DFT results

| formula | system | method | remark | activation energy of the forward reaction [eV] |
|---|---|---|---|---|
| As dangling bond (back-bonds to one As, one Ga and one In) near Al2O3 on In0.5Ga0.5As(001) with an As-terminated surface | 1.3 Å into the In0.5Ga0.5As from interface 1, the upper As-terminated (001) face of In0.5Ga0.5As against Al2O3, total charge 0, reaction: As-H → bare As + H on a nearby anion | HISS | one path at one site in one model; not checked against measurements | 2.20 |